Simulation summary

With DFT (r2SCAN), we obtain for the substitutional-interstitial Ru-H pair (Ru on the Mo site) in Mo (space group Im3̄m, no. 229) (108-atom host supercell) a distance between the ruthenium and hydrogen atoms in the most energetically favorable arrangement found of 1.75 angstrom.